Mn2CoO6 (P-31m) was studied in r²SCAN, where its net magnetic moment equals 0.78 μB per atom.
The (0001) surface of Mg3YCu3 (P63/m) (8.7 Å film) was studied in HISS (remark: doubtful: it includes the strain energy of another functional's geometry), where its surface energy equals 1.01 J/m².
Within HSE06, the magnesium vanadium oxide Mg3V2O8 (No. 64) (remark: doubtful: it includes the strain energy of another functional's geometry) is found to have a formation energy of -2.73 eV per atom.
Within HISS, the (11-20) surface plane of hafnium aluminum nitride Hf2AlN (No. 166) (t_film = 9.5 Å) (remark: doubtful: it includes the strain energy of another functional's geometry) is found to have a surface energy of 2.07 J/m².